[HSEsol] Ge₃Si₃N₈ (space group P6̄), neutral V(Ge), supercell of 28 atoms (remark: doubtful): calculated largest energy gap near the Fermi level = 2.100 eV, total spin magnetic moment of the cell = 4 Bohr magnetons
[PBE] GaAlPSb (space group R3m) (remark: doubtful: it includes the strain energy of another functional's geometry): enthalpy of formation = -0.28 eV per atom
[MACE-MPA-0+D3(BJ) (machine-learned potential)] theta-alumina (space group C2/m), (100) slab, 11.6-Å-thick slab: surface energy per unit area = 0.97 J/m2; vs expt.: Al2O3 (phase not stated): mean surface energy = 0.905 J/m² (face)
[PBE+D3(BJ)] SnBeS₂ (space group Cm), isolated sheet, number of layers: 4 (remark: doubtful): ionisation energy = 6.03 eV
[PBE] BaPb3 (space group R-3m): density of states within about 0.4 eV of the Fermi energy = 0.481 states/eV per atom
[PBE] Sc₂InGaO₆ (space group P3̄m1), neutral Ga(Sc), supercell of 30 atoms: calculated largest energy gap near the Fermi level = 2.162 eV, calculated energy gap between occupied and unoccupied states = 2.162 eV
[PBEsol] Co₂Pt₃Ni (space group C2/m), (100) slab, 19.6-Å-thick slab: density of states within about 0.2 eV of the Fermi energy = 1.210 states/eV per atom, spin polarization around the Fermi energy = -64.31 %, largest on-site spin moment = 1.962 Bohr magnetons
[PBE+D3(BJ)] HfZrS₄ (space group P2/m), isolated sheet, number of layers: 2: EA = 5.33 eV
[PBEsol] Ge₂Si (space group I4̄m2), neutral V(Ge) (next to 4 Si), silicon-rich, 30 atoms/cell (remark: doubtful: it includes the strain energy of another functional's geometry): formation energy E_f = 3.68 eV
[LDA] La₄N₂S₃ (space group Pnnm), (100) slab, 13.6-Å-thick slab (remark: doubtful: the cells may differ in a second way, such as a distortion that only some of them made, so their differences needn't come from the stated change): EA = 2.79 eV
[PET-MAD-S 1.6 (machine-learned potential)] LaThIr₆B₄ (space group P6/mmm): highest Γ-point phonon frequency of the simulation cell = 670.3 cm-1, energy of mixing ΔE_mix (reference states: ThIr₃B₂ and LaIr₃B₂, both in space group P6/mmm) = -2.578 meV/atom
[LDA] Pb₂SeTe (space group R3̄m), (112̄0) slab, 4.5-Å-thick slab: ionisation energy = 4.93 eV